Formula & Space group & Case & Functional & Remark & Result \\
\hline
Ni2CuAl & Pmma & (012) surface & RPBE & on (012), C next to Ni, O to Al and Ni & barrier to splitting gaseous CO in RPBE 0.83 eV; barrier to splitting adsorbed CO in RPBE 2.67 eV; transition-state energy for splitting CO in RPBE 0.83 eV \\
Mo3GaSi5 (001) & I4mm & - & RPBE & on the Si side of (001), C next to Mo and Si, O to Si & barrier to splitting gaseous CO in RPBE 0.46 eV; barrier to splitting adsorbed CO in RPBE 0.82 eV; transition-state energy for splitting CO in RPBE 0.46 eV; energy of CO's fragments side by side in RPBE -1.46 eV \\